Computed values

optB86b-vdW run on orthorhombic ordered Cs0.75Rb0.25BrF [Amm2] finished: theoretical band gap = 2.5 eV
BEEF-vdW run on monoclinic CrFe5Ni6(100) [C2/m], d_slab = 6.1 Å (remark: doubtful) finished: work function = 5.1 eV
r2SCAN meta-GGA run on trigonal ordered Hf1.5Zr0.5CSn(11-20) [P3m1], d_slab = 6.6 Å finished: work function = 3.5 eV
r²SCAN+D3(BJ) run on monoclinic PdNb2S6 [C2/m] finished: energy of formation = -1.0 eV per atom
PBEsol+DMFT run on tetragonal Ti2Ag(100) [I4/mmm], d_slab = 4.4 Å finished: largest lasting moment of a d shell in the paramagnet = 0.644 μB, largest instantaneous moment of a d shell = 1.784 μB, mass enhancement of the quasiparticles = 1.534
HSE06 hybrid DFT run on Ta2NbCo2Cu [I4/mmm] finished: energy of formation = 0.2 eV per atom
HSE06 hybrid DFT run on orthorhombic CsAc2F7(100) [Cmmm], d_slab = 7.8 Å finished: mean distance to the nearest neighbour = 2.467 Å, distance between the film's outermost nuclei = 6.825 Å, shortest distance between two atoms = 2.325 Å
DFT (PBEsol) run on FeBiO4 [Cmmm] finished: density of states within about 0.4 eV of the Fermi level = 0.453 states/eV per atom, spin polarisation near the Fermi level = -42.21 %, largest spin moment on one atom = 2.186 μB
r2SCAN meta-GGA run on orthorhombic Cu2Pd3O8 [Imm2] (remark: doubtful: the cells may differ in a second way, such as a distortion that only some of them made, so their differences needn't come from the stated change) finished: shear modulus (Hill average) = 48.89 GPa, Young's modulus (Hill average) = 128.9 GPa
mTASK run on InAl3P2As2 [Cm] finished: theoretical band gap = 2.6 eV
PET-OMAD-S (machine-learned potential) run on Mg3Au4Zn [P4/mmm], (110) surface, 9.2 Å film finished: surface energy = 0.9 J/m²
DFT (PBEsol) run on orthorhombic MgIrLi2 [Fmmm] finished: volume = 14 Å³ per atom